## CeNdO2Cl2 (P4mm)
r2SCAN+U results
magnetic moment at the cerium sites with the 4f moments of neodymium omitted: 0.94 μB

## CeNdS3 (Pnma)
r²SCAN results
magnetic moment at the cerium sites with the 4f moments of neodymium omitted: 0.98 μB